Calculated properties

r2SCAN gives Sn2ClF3(110) in P2_13 a surface energy γ of 0.2 J m-2.
r2SCAN gives the (10-17) face of sapphire (aluminum oxide) a surface energy γ of 2.2 J m-2. In the lab, Al2O3 (R-3c) shows a mean surface energy of 1 J/m² (from equilibrium with liquid nickel, sessile drop).
r2SCAN predicts that the (211) surface of Li2PtCu in Fm-3m has a surface energy γ of 1.0 J m-2.
r2SCAN gives Cs4(CN)I3(11-4) in Cm a surface energy γ of 0.1 J m-2.
r2SCAN+rVV10 gives ordered Mg0.5Hg0.5Te(100) in I-42d a surface energy γ of 0.4 J m-2.
r2SCAN+rVV10 predicts that MgAs2O6(11-22) in P-31m has a surface energy γ of 1.4 J m-2.
r2SCAN gives MnAl2(101) in Immm a surface energy γ of 1.2 J m-2.
r2SCAN gives Ti3Sn(100) in Pm-3n a surface energy γ of 1.7 J m-2.
r2SCAN gives Hf2MnIn(103) in P4/mmm (remark: perhaps lowered by a distortion) a surface energy γ of 1.6 J m-2.
r2SCAN predicts that ScFeSi(102) in Pnma has a surface energy γ of 1.9 J m-2.
r2SCAN predicts that Zr2Ir3Pt3(113) in P4mm has a surface energy γ of 2.5 J m-2.
r2SCAN gives Mn3FeB2(111) in Fmm2 a surface energy γ of 2.4 J m-2.
r2SCAN predicts that Y4RuCd(111) in F-43m has a surface energy γ of 1.1 J m-2.
r2SCAN gives MgTi5Cr6Ge6(120) in Amm2 a surface energy γ of 1.7 J m-2.
r2SCAN gives Mn2RhPd2(151) in Cmmm a surface energy γ of 1.7 J m-2.
r2SCAN+rVV10 predicts that mercury telluride(11-22) in P-3m1 (remark: perhaps lowered by a distortion) has a surface energy γ of 0.2 J m-2.